{"compound": "bare W(110) vs. amorphous Si3N4 (4.3 nm⁻² NH2, 4.3 nm⁻² NH)", "system": "initial uptake of MoCl5 after the inhibitor benzenethiol (100 Pa; a full layer wherever it stays), precursor gas at 10 Pa", "method": "transition-state theory on optB88-vdW//r²SCAN+rVV10 (no better than guessing on published processes)", "remark": "r2SCAN+rVV10 missed its lab check on sticking probabilities; first steps on ideal surfaces, not a film's selectivity; one patch of a glass that a learned potential made; the limits are for a further step that takes 1 s or no time; the slab has a lower form; this approach missed its lab check on selectivity; uptake on Si3N4 may be too high; uptake on W(110) is rough", "lower bound on the uptake rate on W(110) relative to that on Si3N4 at 400 °C, as log10": 6.3, "lower bound on the uptake rate on W(110) relative to that on Si3N4 at 550 °C, as log10": 2.8, "upper limit of log10(R_W(110)/R_Si3N4) for uptake at 400 °C": 20.4, "upper limit of log10(R_W(110)/R_Si3N4) for uptake at 550 °C": 17.7}